First-principles data

We ran DFT-LDA on a sheet of TlBr and found that its lowest zone-center optical phonon frequency (negative if imaginary) is 21.85 1/cm.
When Mg2ZrSiO6 (R3) is calculated with GGA-PBE, the lowest zone-center optical phonon frequency (negative if imaginary) is 202.8 1/cm.
When orthorhombic CsCu₂I₃ (Cmcm, orthorhombic) is calculated with PET-OMat-S (machine-learned potential), the lowest zone-center optical phonon frequency (negative if imaginary) is -38.19 1/cm.
When trigonal Rb₃Cl₂Br (P-3m1, trigonal) (in the Cs₃Cl₂Br lattice) is calculated with GGA-PBE, the lowest zone-center optical phonon frequency (negative if imaginary) is 28.23 1/cm, the average high-frequency dielectric constant is 2.476, the directionally averaged long-wavelength refractive index is 1.573 and the optical birefringence (extraordinary minus ordinary) is 0.003.
When orthorhombic Na₂PtO₂ (Immm, orthorhombic) (under biaxial strain of +2.4% in the (001) plane, other dimensions fixed) is calculated with DFT-LDA, the lowest zone-center optical phonon frequency (negative if imaginary) is 134.9 1/cm.
We ran SevenNet-l3i5 (machine-learned potential) on trigonal Al₂NP (P3m1, trigonal) (under biaxial strain of +1% in the (0001) plane) and found that its lowest zone-center optical phonon frequency (negative if imaginary) is 144.3 1/cm.
When Cu2GaAlO4 (P-3m1) is calculated with SevenNet-l3i5+D3(BJ) (machine-learned potential), the lowest zone-center optical phonon frequency (negative if imaginary) is 57.97 1/cm.
When cubic K₂SiF₆ (Fm-3m, cubic) (under biaxial strain of -1% in the (111) plane) is calculated with DFT-LDA, the lowest zone-center optical phonon frequency (negative if imaginary) is 81.03 1/cm, the average high-frequency dielectric constant is 2.033, the directionally averaged long-wavelength refractive index is 1.426 and the optical birefringence (extraordinary minus ordinary) is 0.000. In the lab, unstrained K2SiF6 (hieratite, cubic, Fm-3m) shows a refractive index of 1.339 (at 589 nm).